Simulation summary

Ag1 F3 Ni1(010) surface (Cmcm), terminated by Ag over 2 F / r²SCAN+U / outward relaxation of surface Ag atoms relative to the slab center: -0.33 Å
Cd1 Te1, Mn_i migration, zinc-blende, q=+2, unpaired electrons: 5 / RPA+ on r²SCAN's orbitals (remark: The lowest form's or the saddle's largest moves, in the smaller cell and then in HSE06, add up to over 0.8 Å, so HSE06's value is less sure; this method missed its lab check) / ΔE_m for three-dimensional migration: 0.57 eV
Fe6 Ge6 Nb1 (P6/mmm), neutral Fe vacancy (V_Fe), Fe-rich / r2SCAN meta-GGA / formation energy without structural relaxation: 0.74 eV / ΔM_tot: 4.4 μB
Ag2Al2Te3S (C2), Sr on Ag's site / r²SCAN+rVV10 with HSE06 band edges / E(+/−) - E_VBM: 1.93 eV / E_CBM - E(+/−): 0.23 eV
Co2 Ge2 La1(103) surface (I4/mmm), terminated by Co over Ge / r2SCAN meta-GGA / work function φ: 3.9 eV
Co2TaAl (Fm-3m), neutral Co vacancy, Co-rich / r2SCAN meta-GGA / formation energy without structural relaxation: 2.14 eV / ΔM_tot: -3 μB
Ca2 O10 Si2 Sn1 Ti1 (P-1), interstitial H (H_i) / r²SCAN with HSE06 band edges (remark: further charges may be stable) / E(+/0) - E_VBM: 3.71 eV / E_CBM - E(+/0): 1.33 eV
In1 P1 (F-43m), Ta_i migration, zinc-blende, q=+4, unpaired electrons: 1 / r2SCAN meta-GGA / ΔE_m for 3D migration: 1.88 eV
trirutile-type MgTa2O6, O self-interstitial (O_i), in the growth that favours it most / r²SCAN with HSE06 band edges (remark: further charges may be stable) / defect formation energy ΔH_D,q (q = 0, E_F = E_V): 2.88 eV / defect formation energy ΔH_D,q (q = -1, E_F = E_V): 5.43 eV / defect formation energy ΔH_D,q (q = -2, E_F = E_V): 8.00 eV
Ba2 Mo1 Nd1 O6(010) surface (P-1), terminated by half a layer of Nd over BaO2 / r²SCAN+U (remark: The ionisation energy lies outside the usual range, so it may be wrong; 4f levels left out) / E_CBM − E_SS (lowest unoccupied surface state): 0.22 eV / scalar surface stress ½ Tr f (positive if tensile): 0.6 N/m
Rb2Pt3S4 (Fmmm), Sr on Rb's site / r²SCAN+rVV10 with HSE06 band edges (remark: further charges may be stable) / N_unpaired (q = +1): 0.00 / N_unpaired (q = 0): 1
wurtzite ZnO (P63mc), N on O's site next to a vacancy of O / HSE06 hybrid DFT (remark: the host may rearrange around N_O(+3)) / E_b (energy released on pairing) for E_F at the VBM: -1.24 eV